Computed values

Compound, Case, Method, Remark, Shortest nonbonded distance from adsorbate Ti to surface H [Å]
"Ti(OiPr)4 adsorbed on Si0.5Ge0.5(100)-(2×1), with one H on each dimer atom", 0.41 intact molecules per nm², r2SCAN+rVV10, one random arrangement of the alloy, 3.37